formula; system; theory; remark; result
slab model of the tetragonal HfO2 (001) surface (P42/nmc, free-standing, 2 cation layers); indexed in a 3.6 × 3.6 × 5.2 Å basis, double-sided H2O adsorption, 2 per side per 25 Å² cell; PBEsol on r²SCAN+rVV10 geometries; "the same calculation in r2SCAN+rVV10 missed its lab check; the film left that phase as it relaxed, and what it became depends on the search; the bare film was held to its symmetry"; energy of adsorption on the initially bare film, per H2O (negative when energetically favoured) -1.279 eV
free-standing (001) slab of polar orthorhombic (Pca21) ZrO2 with 2 cation layers; polarization along c, 1 OH⁻ adsorbed on the positive surface and 1 H⁺ on the negative surface per 27 Å² cell; r²SCAN on r²SCAN+rVV10 geometries; "not checked against measurements; it may have no barrier to the lower form; rough, as the bare film leaves this phase; only metastable"; energy of reaction of the pristine film with H2O, per charge pair formed on its faces (negative if exothermic) -0.671 eV